Calculations on the aqueous conversion of [Sc(HSO4)(H2O)6]²⁺ (capped octahedral, singlet, ligand bound by 1 sulfuryl O, protonated at sulfuryl O) to [Sc(HSO4)(H2O)7]²⁺ (dodecahedral, singlet, ligand bound by 1 sulfuryl O, protonated at sulfuryl O) (balanced by liquid water; ligand, in any protonation state: sulfate) with PBE0-D3(BJ)/SMD//B3LYP-D4 with no outer waters (remark: not checked against measurements) yield a standard Gibbs energy difference (products − reactants) at 25 °C of 9.4 kJ mol⁻¹. With hybrid DFT (HSE06), we obtain for In on Hf's site next to Lu on Hf's site in monoclinic HfO2 (space group P21/c) (charge -1, spin 1/2, about C1 symmetry, nucleus: O with 2 Hf at 2.01 to 2.13 Å and 1 In at 2.11 Å, 2.85 Å from the atom with the most spin) (remark: this charge is never the stable one) a site-projected net spin of p character (PAW sphere) of 0.027 electrons. With r2SCAN on HSE06 geometries, we obtain for the (C_{O} + C_{O}) complex in ordered Hf0.5Zr0.5O2 (space group Pc) (polar orthorhombic phase, Hf and Zr in alternate (001) planes, charge +1, spin 1/2, on the O site with 2 Hf and 2 Zr at a mean 2.19 Å and the O site with 2 Hf and 2 Zr at a mean 2.19 Å, about C1 symmetry, nucleus: Zr with 6 O at 1.97 to 2.43 Å and 2 C at 2.28 to 2.32 Å, 2.28 Å from the atom with the most spin) (remark: not checked against measurements; this charge is never the stable one) a quadrupolar coupling constant of ⁹¹Zr of 69.2 MHz. With ωB97M-V/C-PCM//B3LYP-D4, we obtain for the aqueous oxidation of the Si-Ge bond of Si(GeH3)3-GeH3 (a cluster model of SiGe) by ClO⁻ (3 further explicit waters, etchant at 1 mol/L, one-step oxidation) (remark: this method missed its lab check; the change with temperature is unreliable; only the oxidant's O transfer was searched, and its Cl transfer may be much faster; ωB97M-V's barriers for Ge and SiGe are far above those from measured etch rates) a log10 of the Eyring rate constant per bond (s⁻¹) at 80 °C and 1 M etchant of 1.4. Calculations on the reaction Rh(C2H4)(acac)* → Rh(acac)* + C2H4* on Rh(100) (acac: acetylacetonate) with RPBE//rev-vdW-DF2 yield a transition-state energy relative to the adsorbed reactant of 0.76 eV. Calculations on gaseous ScH(OiPr)2 (name: hydridodiisopropoxoscandium) with B2GP-PLYP-D3(BJ)//ωB97X-D3(BJ) (remark: not checked against measurements) yield a first vertical ionization energy of 9.03 eV, an adiabatic ionization energy (rearranged cation) of 7.40 eV, a vertical electron affinity of 0.14 eV, an adiabatic electron affinity of 0.38 eV and an anion vertical detachment energy of 0.58 eV. Calculations on P42/nmc-phase HfO2 with 3.12% Ca cation substitution, charge-compensated by vacancies on 1.56% of O sites, plus uncompensated vacancies on another 3.12% of O sites (0 GPa, Hf31CaO61 quasirandom supercell, single configuration) with r2SCAN+rVV10 (remark: the tetragonal cell is distorted, and is tetragonal only on average) yield a density ρ of 10.291 g/cm3 and an effective polar phonon frequency of 222 cm-1. Calculations on the reaction TaF5* + H* -> TaF4* + HF* on aluminum-terminated Al3Ta(110) precovered with 17.2 H/nm² (slab area 1.4 × 10⁻¹⁴ cm² per cell) with optB88-vdW//rev-vdW-DF2 (remark: the same calculation in rev-vdW-DF2 missed its lab check on clean surfaces' barriers; the surface itself rearranges; the barrier may be too high, as the path starts above the reactants' lowest state; the layer rearranges into a higher form than its reference, and a lower one may exist; the search may have missed a lower arrangement of the layer; may include a further rebuilding of the surface; only an estimate, as no saddle converged) yield an E_TS − E_IS, with the reactants adsorbed separately as the initial state of 4.22 eV. With optB88-vdW//rev-vdW-DF2, we obtain for the reaction N2O* → NO* + N* on Ir(111) precovered with 2.5 Me-amd per nm² (1.61 nm² cell, Me-amd: N,N'-dimethylacetamidinate) (remark: not checked against measurements) a ΔE of reaction with adsorbates at infinite separation of -1.00 eV. With one-shot HSE06 on r2SCAN+rVV10 orbitals and geometries, we obtain for a free-standing (101) film of 6 cation layers cut from tetragonal (P42/nmc) Hf0.5Zr0.5O2 (indexed on a 3.6 × 3.6 × 5.2 Å cell, Hf and Zr in alternate planes, with 2 H2O taken up on each face, doped with 1 Ge for Hf per 45 Å² cell, dopants in the second cation layer at the face with the higher vacuum level before doping) (remark: not checked against measurements) a Ge dopant formation energy with rutile GeO2 as source and monoclinic HfO2 as sink of -0.055 eV per Ge. Calculations on one Cs atom on free-standing monolayer 1T-ZrS2 with one S vacancy in the upper face (where it lands from above) with r2SCAN+rVV10 yield a net Bader charge of Cs of 0.88 e, a shortest Cs-S distance of 3.90 Å and a shortest Cs-Zr distance of 4.31 Å. Calculations on an O atom (neighbours In at 2.12 Å (which has 5 O), In at 2.15 Å (5 O), In at 2.18 Å (6 O), In at 2.36 Å (6 O)) in a-In–Ga–Zn–O with cation ratio In:Ga:Zn = 3:1:1 (pristine, quenched model 5, 1 eV broadening, energies calibrated against the measured ZnO peak) with r2SCAN with half a core hole (remark: such values missed their lab check; a learned potential made the glass) yield an onset energy of the oxygen K-edge NEXAFS spectrum at the 0.25 Mb level of 531.42 eV, an O K-edge XAS intensity-weighted average energy (IWAE, 528–548 eV) of 538.40 eV, an O K-edge XAS peak position (1st of 3 peaks) of 533.1 eV, an O K-edge photoabsorption peak location (no. 2 of 3) of 539.6 eV and an O K-edge XAS peak energy E_peak (3rd of 3) of 546.1 eV. Calculations on a primary knock-on nitrogen atom in Si3N4 (β-Si3N4 structure, on a threefold axis, 3-fold coordinated by Si, 182-atom supercell at 0 K, PKA direction [-0.96 1 -0.04 0.97], 15° from the nearest bond direction, impact parameter 0.5 Å with the Si atom 1.7 Å ahead, single trajectory at a PKA energy of 42.8 eV) with r2SCAN molecular dynamics yield a PE at 292.66 fs, referenced to the perfect lattice of 20.05 eV and a PE at 440.45 fs, referenced to the perfect lattice of 15.48 eV. Calculations on an O atom (bonded to 3 In; 2.69 Å from the defect) at an O vacancy holding two H (charge +2; as one H on metal and a hydroxyl; the missing O was bonded to 4 In; nearest metals In at 2.0 Å, In at 2.3 Å, In at 2.4 Å, In at 2.9 Å and In at 4.0 Å) in glassy In2O3 with DFT (r2SCAN) (remark: such values missed their lab check; a learned potential made the glass) yield an oxygen-17 quadrupolar coupling C_Q of 4.66 MHz and an EFG tensor asymmetry of 0.33. Calculations on the reaction Hf* + 4 F* + 4 Hhfac(g) → Hf vacancy + Hf(hfac)4(g) + 4 HF(g) at a top Hf atom (originally bonded to 6 F) on (-111) HfF4 (periodic surface cell, 1.78 nm² in area) with ωB97M-V//r2SCAN+rVV10 (remark: r2SCAN+rVV10 missed its lab check on which materials etch) yield a net reaction energy per atom removed of 1.98 eV. With r2SCAN on HSE06 geometries, we obtain for the (Sc_{Mg} + Sc_{Mg}) complex in MgO (charge 0, spin 1, about D2h symmetry, nucleus: O with 4 Mg at 2.00 to 2.15 Å and 2 Sc at 2.17 Å, 2.17 Å from the atom with the most spin, mean of 2 alike) (remark: in a test radical the isotropic part was over 25% off the all-electron value) a Fermi contact hyperfine coupling a_iso of ¹⁷O of -2.45 MHz and a ¹⁷O anisotropic HFCC A_aniso (A∥ = A_iso + 2A_aniso) of 2.11 MHz. Calculations on a Cu_{Y} center in cubic Y2O3 (space group Ia-3) (at the Y site with 6 O neighbors (average distance 2.28 Å), spin moment 2 μB in the 0 charge state and 1 μB in the -1 charge state, with the 0 charge state in a metastable structure) with DFT (r2SCAN) (remark: such values missed their lab check) yield a Franck–Condon energy E_FC in final charge state 0, from the ground-state geometry of initial charge state -1 of 0.91 eV, a HR factor, q = 0, starting at the q = -1 geometry of 31, a 1D effective phonon energy ħΩ, charge 0, 0/-1 CCD of 23 meV, a Franck–Condon energy E_FC in final charge state -1, from the ground-state geometry of initial charge state 0 of 1.26 eV, a HR factor, q = -1, starting at the q = 0 geometry of 60 and a 1D effective phonon energy ħΩ, charge -1, 0/-1 CCD of 17 meV. Calculations on the gas-phase dissociative electron attachment e⁻ + Sn(Me-amd)2 → Sn(Me-amd) + Me-amd⁻ (Me-amd: N,N'-dimethylacetamidinato) with B2GP-PLYP-D3(BJ)//ωB97X-D3(BJ) (remark: not checked against measurements) yield an E_th (thermochemical, 0 K) of 1.49 eV. Calculations on the (Ge_{C} + S_{C}) complex in cubic diamond (C) (charge -1, spin 1/2, about Cs symmetry, nucleus: C with 4 C at 1.51 to 1.59 Å, 4.17 Å from the atom with the most spin, mean of 2 alike) with r2SCAN on HSE06 geometries (remark: in a test radical the isotropic part was over 25% off the all-electron value) yield a ¹³C Fermi contact term a of 22.2 MHz and a dipolar ¹³C hyperfine coupling constant T (A∥ = a_iso + 2T) of -0.38 MHz. With PBEsol on r2SCAN+rVV10 geometries, we obtain for a shorted capacitor of wurtzite Al0.67Sc0.33N (0001) between Ta-ended TaN(111) electrodes (8 cation planes thick, ordered alloy with zigzag chains of the rarer cation, rock-salt TaN strained to fit the film, abrupt single-domain model, polarized from bottom to top, with one N vacancy in the outermost layer at the top interface, one per 55 Å², neutral cell) (remark: not checked against measurements; the electrode is strained by up to 5.4%; an electrode reconstructed) an uncorrected vacancy formation energy referenced to N2 at 0 K of 3.19 eV. With harmonic transition-state theory on r2SCAN+rVV10//rev-vdW-DF2, we obtain for the reaction SiBrI2* → SiI2* + Br* on Sc/Si-terminated ScSi(010) (axes c < a < b) (remark: the same calculation in rev-vdW-DF2 missed its lab check on barriers; the saddle is mainly another motion than the bond's breaking; a reactant or product has no intact minimum; further bonds break past the saddle) a log10 of the forward rate constant in s⁻¹ at 200 °C of 12.2, a log10 of the forward rate constant in s⁻¹ at 300 °C of 12.2 and a log10 of the forward rate constant in s⁻¹ at 400 °C of 12.2. Calculations on a Pt_{i} center in alpha-Al2O3 (space group R-3c) (total magnetic moment 1 μB for q = -1 and 0 μB for q = -2, metastable configuration at q = -1) with HISS (remark: one charge is never the lowest (negative U); such values missed their lab check) yield a vertical PL energy, conduction band electron captured by the defect at q = -1 of 1.71 eV, a vertical optical ionization energy, electron to the conduction band, initial charge state -2 of 6.26 eV, a vertical emission energy for radiative hole capture at charge state -2 of 3.18 eV and a vertical photoionization energy for hole emission from charge state -1 of 7.74 eV. Calculations on an AP-stacked bilayer of GaSe-structured GaTe with the AbbA BaaB stacking sequence (stacking written from the bottom layer up, anion sites capitalized) with optB86b-vdW (remark: not checked against measurements) yield an interlayer shear mode of rigid layers of 12.0 cm-1 and a rigid-layer breathing mode frequency of 22.0 cm-1. Calculations on an O atom (bonded to 1 In and 2 Ga; to 2 In and 2 Ga without the defect; 2.75 Å from the defect) at interstitial H (charge +1; as a hydroxyl; nearest metals In at 2.4 Å, In at 2.4 Å, In at 3.0 Å, Ga at 3.1 Å and Ga at 3.1 Å) in amorphous In-Ga-O with In:Ga = 2:1 with LAK on r2SCAN geometries (remark: such values missed their lab check; a learned potential made the glass) yield an oxygen-17 quadrupolar coupling C_Q of 4.41 MHz.